First-principles data

With PBE, we obtain for Cd3S2Se [I4/mmm] a formation energy of -0.48 eV per atom.

With LDA, we obtain for Ta₂VN₃ [P6̄] (-0.75% equibiaxial strain in (0001)) a lattice constant a of 5.019 Å, a lattice constant c of 2.811 Å, a density of 12.31 g/cm³, a mean distance to the nearest neighbour of 2.029 Å, a shortest distance from V to its first shell of neighbours of 2.052 Å and a longest distance from V to its first shell of neighbours of 2.052 Å.

With PBEsol+D3(BJ), we obtain for Cs₂HgCl₄ [P2₁] (+1.6% biaxial strain parallel to (010), zero out-of-plane strain) (remark: doubtful: it relaxed to a cell whose proportions differ from the given one's by over 8%) a mean electron effective mass of 0.54 electron masses.

With r2SCAN, we obtain for MoIrSiGe [Pmm2] a lattice constant a of 3.033 Å, a lattice constant b of 4.285 Å, a lattice constant c of 12.93 Å, a density of 11.53 g/cm³, a mean distance to the nearest neighbour of 2.602 Å and a shortest distance from Si to its first shell of neighbours of 2.580 Å.